compound & space group & system & method & density of states within about 0.2 eV of the Fermi level [states/eV per atom] \\
\hline
La2Rh2Au & P4/mbm & (100) surface, 11.1 Å film & HSE06 & 0.352 \\
AuPd$_{2}$Ca$_{3}$ & - & film, in (110) orientation,, around 7 angstroms thick, outermost gold swapped out for silver & PBEsol & 0.337 \\